Task: estimate the scalar-relativistic r²SCAN result for an isolated pair of neutral Sc and Pt atoms (lowest electronic state found, positive if the Pt end is positive).
Answer: μ at 1.3 Å separation -4.91 D, μ at 1.4 Å separation 0.01 D, μ at 1.5 Å separation -0.31 D, μ at 1.6 Å separation -0.57 D, μ at 1.8 Å separation -1.08 D and μ at 2 Å separation -1.75 D

Q: What does ωB97M-V without VV10//ωB97X-D3(BJ) give for gaseous HfCp2Me2 (name: bis(cyclopentadienyl)dimethylhafnium)?
A: The permanent dipole moment (PDM) is 2.12 D.